hydroxylated α-cristobalite SiO2(101) (single silanols, 4.9 OH/nm²), reaction O-Si(SiCl3)Cl2* + H2O2 → O-Si(SiCl3)Cl(OOH)* + HCl (co-reactant's ligand exchange; following O-H* + Si2Cl6 → O-Si(SiCl3)Cl2* + HCl; the grafted Si is bonded to one O of the surface; SiCl3 = trichlorosilyl), 1.63 nm² supercell by HSE06-D3(BJ)//r2SCAN+rVV10 with a ωB97M-V cluster correction (remark: r2SCAN+rVV10 missed its lab check on barriers) => E_act (adsorbed reactants → TS) 0.91 eV, ΔE_TS (vs. separated reactants) 0.30 eV, reverse activation energy relative to the adsorbed products 0.68 eV, overall E_a (max. rise from any state to a later state, incl. desorption) 0.91 eV